First-principles data

[PET-OMat-S (machine-learned potential)] Ti2NbAl5 (space group I4/mmm): bulk modulus = 118 GPa
[r²SCAN] Fe7Pt (space group Pmmm): bulk modulus = 191 GPa
[PET-MAD-S 1.6 (machine-learned potential)] Mg2Hg3Te5 (space group I-4m2): bulk modulus = 38 GPa
[PBEsol] MgY2Pd3 (space group P4/mmm): bulk modulus = 99 GPa